Calculated properties

wurtzite AlN (P63mc), Ca_Al–V_N center, charge -1, spin 1/2, about C1 symmetry, nucleus: N with 4 Al at 1.87 to 1.93 Å, 4.84 Å from the atom with the most spin by DFT-HSE06 -> ¹⁴N A-tensor eigenvalue of smallest magnitude 17.6 MHz, nitrogen-14 hyperfine interaction tensor eigenvalue with the middle absolute value 17.8 MHz, ¹⁴N HFC tensor principal value of greatest magnitude 22.6 MHz, core spin-polarisation contribution to the ¹⁴N Fermi contact term -1.21 MHz